Computed values

Compound  Symmetry  Theory  Remark  Net moment [μB/atom]
tetragonal Cu16S32Sn7WZn8  I-4  r2SCAN  the magnetic order is undecided  0.0
monoclinic MoO6Sr2Zn  P2_1/c  r²SCAN+rVV10  -  0.0
orthorhombic Ge23LiN24V72  Fmm2  r2SCAN  the magnetic order is undecided  0.0
Rb2MgSnTe4  I-42m  r²SCAN+rVV10  -  0.0
orthorhombic Al2O5Sn  Cmcm  r²SCAN0  -  0.0
hexagonal PdScSn  P-62c  r²SCAN+rVV10  -  0.0
orthorhombic CuGd3O6  Cmc2_1  r2SCAN  the magnetic order is undecided  1.9
tetragonal CaPt2Sc  P4/mmm  r2SCAN  -  0.0